Simulation summary

| Formula | Space group | System | Theory | Remark | Result | expt. |
|---|---|---|---|---|---|---|
| lithium platinate | Fddd, #70 | - | r2SCAN meta-GGA | - | shear modulus 58 GPa; Young's modulus 149 GPa | - |
| LuCuZnAs2 | P2/m | (11-1) surface | r2SCAN meta-GGA | - | surface energy 0.54 J/m² | - |
| RuPo$_{2}$ | Pa$\bar{3}$, #205 | temperature: 600, bands: hse06 | Boltzmann transport with scattering in proportion to the density of states (r2SCAN's bands fitted to HSE06's, with spin-orbit coupling) | - | Seebeck coefficient without doping at 600 K, with scattering in proportion to the density of states -346 μV/K | - |
| Hf$_{4}$V$_{2}$O$_{13}$ | Ima2, #46 | - | r2SCAN+U | - | volume 11.8 Å³ per atom | - |
| Hf$_{3}$TiAl$_{3}$ | P6mm, #183 | - | r2SCAN, at 300 K with vibrations | - | volume at 300 K with vibrations by r2SCAN 18.45 Å³ per atom | - |
| TaW | Pm-3m | - | revTPSS | - | volume 16.5 Å³ per atom | - |
| lead molybdenum oxide | P2$_{1}$/c, #14 | - | r2SCAN meta-GGA | - | formation energy -1.92 eV per atom | PbMoO4 (wulfenite, I41/a): formation enthalpy -1.817 eV/atom (298.15 K) |
| Hf$_{2}$ZrN$_{4}$ | R$\bar{3}$m, #166 | temperature: 300 | Boltzmann equation in r2SCAN | - | mean lattice thermal conductivity at 300 K by the Boltzmann equation in r2SCAN 6.71 W/(m K); lattice thermal conductivity in r2SCAN at 300 K in the worst direction 5.46 W/(m K); ratio of the lattice thermal conductivity in r2SCAN at 300 K in the best direction to that in the worst 1.3; mean width of the phonons, as a share of their frequency, in r2SCAN at 300 K 3.5 %; share of the lattice thermal conductivity that is tunnelling between modes at 300 K by the Boltzmann equation in r2SCAN 7.42 % | - |
| KBa$_{2}$SrTi$_{2}$Ta$_{2}$O$_{12}$ | R$\bar{3}$m, #166 | - | r2SCAN meta-GGA | - | volume 12.9 Å³ per atom | - |
| TiMn$_{20}$Si$_{7}$ | R$\bar{3}$, #148 | - | r2SCAN meta-GGA | - | shear modulus 102 GPa; Young's modulus 260 GPa | - |
| SrW$_{2}$O$_{6}$ | C2/m, #12 | - | Boltzmann equation in r2SCAN+U | without scattering by spins | ratio of the best direction's lattice thermal conductivity to the worst's at 300 K by the Boltzmann equation in r2SCAN+U 1.93; lattice thermal conductivity in its worst direction at 300 K by the Boltzmann equation in r2SCAN+U 3.01 W/(m K); mean lattice thermal conductivity at 300 K by the Boltzmann equation in r2SCAN+U 4.69 W/(m K) | - |
| Pd$_{5}$As$_{2}$Se$_{8}$ | C2/c, #15 | - | HSE06 hybrid DFT | - | theoretical least direct gap 0.69 eV | - |